Simulation summary

orthorhombic Ta3Hf4TiSi8 [Pmm2, orthorhombic] by GGA-PBE (remark: doubtful: the cell and its end members may not have kept one structure) → alloy formation enthalpy from the Pmm2 parent compounds Ta3Ti5Si8 and Ta3Hf5Si8 4.209 meV/atom